Calculated properties

Q: What does OFR2 give for Mo$_{2}$W$_{5}$ [R$\bar{3}$m]?
A: The volume is 15.7 Å³ per atom.

Q: What does DFT (r2SCAN) give for Pb$_{4}$GeCSn$_{2}$ [R3m]?
A: The volume is 32.3 Å³ per atom.

Q: What does DFT (PBEsol) give for SrLa$_{2}$Hg$_{3}$ [P4/mmm]?
A: The volume is 29.0 Å³ per atom.

Task: estimate the PET-OMAD-S+D3(BJ) (machine-learned potential) result for Ga2AlNP2 [Imm2] (-2% biaxial strain in the (001) plane).
Answer: volume 15.9 Å³ per atom

Q: What does PET-OMat-S (machine-learned potential) give for Y2Zn4AlGa3 [C222]?
A: The volume is 18.5 Å³ per atom.

Q: What does PET-OMat-S (machine-learned potential) give for ordered CdSe$_{0.2}$Te$_{0.8}$ [R3m] (biaxially strained by -2% in the (0001) plane)?
A: The volume is 34.2 Å³ per atom.

Task: estimate the DFT (PBEsol) result for ordered Cd$_{0.75}$Hg$_{0.25}$SbP [R3m].
Answer: volume 22.6 Å³ per atom

Q: What does HISS give for SiGe7 [P-4m2] (-2% uniaxial strain along [110])?
A: The volume is 21.9 Å³ per atom.